SiCl2OC(CH3)(CHC(CH3)(O)) adsorbed on Ru/Si-terminated CsCl-type RuSi(110) was studied in rev-vdW-DF2, where its O-Si bond length of the adsorbed species equals 1.70 Å and its longest Si–Cl bond in the adsorbed species equals 2.19 Å. SiH2OC(CH3)(CHC(CH3)(O)) adsorbed on Ru(10-15) was studied in rev-vdW-DF2 (remark: some starts fell apart, so it may be short-lived), where its O-Si bond length of the adsorbed species equals 1.68 Å and its longest Si–H bond in the adsorbed species equals 1.88 Å. SiHOCH(CH2N(CH3)2)(CH3) adsorbed on Ni(111) was studied in rev-vdW-DF2, where its O-Si bond length of the adsorbed species equals 1.65 Å and its Si-H bond length of the adsorbed species equals 1.72 Å. Within rev-vdW-DF2, SiH3OC(CH3)(CHC(CH3)(O)) adsorbed on Co/Si-terminated CoSi(100) (remark: a lower, chelated state may have been missed) is found to have an O-Si bond length of the adsorbed species of 1.75 Å and a longest Si–H bond in the adsorbed species of 1.90 Å. Within rev-vdW-DF2, SiI2OCH3* on Si-terminated NbSi2(10-12) (remark: some starts fell apart, so it may be short-lived) is found to have an O-Si bond length of the adsorbed species of 1.79 Å and a longest Si–I bond in the adsorbed species of 2.64 Å. Within rev-vdW-DF2, SiH2OC(CH3)(CHC(CH3)(O)) on Mo(110) is found to have an O-Si bond length of the adsorbed species of 1.89 Å and a longest Si–H bond in the adsorbed species of 1.67 Å. Within rev-vdW-DF2, SiH3OCH(CH2N(CH3)2)(CH3)* on Ni-terminated δ-Ni2Si(100) (b < a < c setting) (remark: some starts fell apart, so it may be short-lived) is found to have an O-Si bond length of the adsorbed species of 1.67 Å and a longest Si–H bond in the adsorbed species of 1.81 Å.